Task: estimate the DFT-r2SCAN result for monoclinic NaBS2O8 in P2/c.
Answer: energy offset between the first and second valence bands 0.04 eV

Q: What does DFT-r2SCAN give for triclinic Lu4Zr3O12 in P-1?
A: The energy offset between the first and second valence bands is 0.00 eV.

Task: estimate the r2SCAN+rVV10 result for monoclinic BaSn2Te3 in C2/c.
Answer: energy offset between the first and second valence bands 0.07 eV

Q: What does DFT-r2SCAN give for ThMo6S8 in R-3?
A: The energy offset between the first and second valence bands is 0.17 eV.

Q: What does r2SCAN+rVV10 give for cubic Cs2SbBr6Cl in Fm-3m?
A: The energy offset between the first and second valence bands is 0.00 eV.

Q: What does r2SCAN+rVV10 give for tetragonal BaPdTe in I41md?
A: The energy offset between the first and second valence bands is 0.36 eV.

Q: What does r2SCAN+rVV10 give for cubic CsRbKBi in F-43m?
A: The energy offset between the first and second valence bands is 0.00 eV.

Q: What does DFT-r2SCAN give for monoclinic TlSr2NbO6 in P21/c?
A: The energy offset between the first and second valence bands is 0.00 eV.

Task: estimate the DFT-r2SCAN result for rhombohedral BaSr2V2O8 in R-3m.
Answer: energy offset between the first and second valence bands 0.00 eV

Q: What does r2SCAN+rVV10 give for monoclinic KTl5Cl6 in C2/m?
A: The energy offset between the first and second valence bands is 0.31 eV.

Task: estimate the r2SCAN+rVV10 result for orthorhombic Rb2ZrSeS2 in Cmcm.
Answer: energy offset between the first and second valence bands 0.28 eV

Q: What does r2SCAN+rVV10 give for Ba3TiAs4 in Pnma?
A: The energy offset between the first and second valence bands is 0.09 eV.

Q: What does DFT-r2SCAN give for monoclinic CsYSiO4 in P21/m?
A: The energy offset between the first and second valence bands is 0.04 eV.

Q: What does r2SCAN+rVV10 give for rhombohedral Rb3NbTe3Se in R3m?
A: The energy offset between the first and second valence bands is 0.23 eV.

Q: What does r2SCAN+rVV10 give for Rb2Al2P2S9 in Pmn21?
A: The energy offset between the first and second valence bands is 0.00 eV.

Task: estimate the DFT-r2SCAN result for orthorhombic RbNbB2O6 in Pmn21.
Answer: energy offset between the first and second valence bands 0.00 eV

Q: What does r2SCAN+rVV10 give for orthorhombic Ca3SnTe4 in Cmmm?
A: The energy offset between the first and second valence bands is 0.55 eV.

Q: What does DFT-r2SCAN give for Li2PbTa2O7 in I4/mmm?
A: The energy offset between the first and second valence bands is 0.36 eV.

Q: What does DFT-r2SCAN give for Y11Nb3O24 in P1?
A: The energy offset between the first and second valence bands is 0.03 eV.

Q: What does r2SCAN+rVV10 give for monoclinic C13H11NOS in P21?
A: The energy offset between the first and second valence bands is 0.00 eV.

Task: estimate the DFT-r2SCAN result for monoclinic VO(PO4) in P21/c.
Answer: energy offset between the first and second valence bands 0.00 eV

Task: estimate the DFT-r2SCAN result for Hf3ZrO8 in P1.
Answer: energy offset between the first and second valence bands 0.05 eV

Q: What does r2SCAN+rVV10 give for monoclinic C5H6N6 in P2/c?
A: The energy offset between the first and second valence bands is 0.00 eV.

Task: estimate the DFT-r2SCAN result for orthorhombic Na2(IO3)(OH) in Pmn21.
Answer: energy offset between the first and second valence bands 0.00 eV